Q: What does r2SCAN+rVV10 give for POCl2F (C2/m)?
A: The theoretical smallest valence-to-conduction band separation at the same k-point is 5.07 eV.

Q: What does r2SCAN+rVV10 give for RbK2Bi (Fm-3m)?
A: The theoretical smallest valence-to-conduction band separation at the same k-point is 0.83 eV.